Computed values

LaCuSe2 (P21/c) by DFT (r2SCAN) → formation energy per atom -1.54 eV atom⁻¹
Nd4Rh2Hg5 (P2/m) by Meep, on r²SCAN → WGP ER (λ = 365 nm) 22.9 dB, wire-grid polarizer transmittance at 365 nm 65 %
Ag2CdSnSeS3 (Pc) by hybrid DFT (HSE06) → calculated minimum direct band gap 1.41 eV
strontium lanthanum gallate (P212121) by Meep, on r²SCAN with the gap of HSE06 → WGP ER (λ = 193 nm) 5.8 dB, wire-grid polarizer transmittance at 193 nm 62 %